β-Si$_{3}$N$_{4}$(0001) with NH$_{2}$ and NH coverages of 6.0 and 6.0 nm⁻², band of the antisymmetric Mo-F stretch of F bonded to Mo (mixed with the wag of NH2 bonded to Si; motion of the slab's own bonds; 5 modes per cell) at the reacting site before the step N-MoF5* + NH3 → N-MoF4(NH2)* + HF (earlier: MoF6 binds at N-H and loses F as HF; one surface proton had also moved), 1.5 nm² cell by r²SCAN+rVV10 (remark: such values missed their lab check in r2SCAN+rVV10; less sure, as it couples to atoms that were held) -> intensity-weighted mean harmonic frequency 549 1/cm, harmonic wavenumber ν̃ of the deuterated analogue (D instead of H) 521 1/cm
c-elemental silicon, O–C complex (O$_{\mathrm{i}}$–C$_{\mathrm{Si}}$), charge 0, Cs symmetry, local vibrational mode: the 3rd highest of 5 by HSE06 at r²SCAN's lattice -> harmonic vibrational frequency (64-site supercell, single k-point) 628 1/cm
alpha-cristobalite SiO$_{2}$ (101) surface carrying 4.9 × 10¹⁴ NH$_{2}$/cm², band of the twist of NH2 bonded to Hf and Si (mixed with the rock of NH2 bonded to Hf and Si; one mode per cell) at the reacting site after the step N-H* + Hf(NEtMe)4 → N-Hf(NEtMe)3* + HNEtMe, 1.6 nm² cell by PBEsol (remark: such values missed their lab check in r2SCAN+rVV10; one of several forms of this termination; the product may have lower forms) -> harmonic frequency 1033 1/cm
α-Al2O3 (space group R-3c), N on O's site next to interstitial H, charge 0, C1 symmetry, local vibrational mode: the highest of 3, mainly a stretch of N-H by HSE06 at r²SCAN's lattice -> harmonic vibrational frequency 3417 1/cm
hydroxylated monoclinic HfO2(-111), with 2.3 terminal OH and 2.3 bridging OH per nm², band of the torsion of OH bonded to Hf (mixed with the bend of OH bonded to Hf; the higher in wavenumber of 2 such; one mode per cell) at the reacting site after the step O-H* + HfI4 → O-HfI3* + HI, 1.3 nm² cell by PBEsol (remark: such values missed their lab check in r2SCAN+rVV10; the product may have lower forms) -> harmonic frequency 541 1/cm